Sr4CaAu5 (space group P4/mmm) by r2SCAN meta-GGA -> states at the Fermi level per eV per atom of its element (Sr 4d) 0.84, states at the Fermi level per eV per atom of its element (Ca 3d) 0.65, states at the Fermi level per eV per atom of its element (Au 5d) 0.048
Pd5AuSi (space group P4/mmm) by r2SCAN meta-GGA -> reflectance (450 nm) 50 %, reflectance (550 nm) 57 %, reflectance (633 nm) 60 %, reflectance (650 nm) 61 %